Calculated properties

Within PET-OMAD-S (machine-learned potential), Sc₄SSe₅ (C2/m) is found to have a bulk modulus of 44 GPa.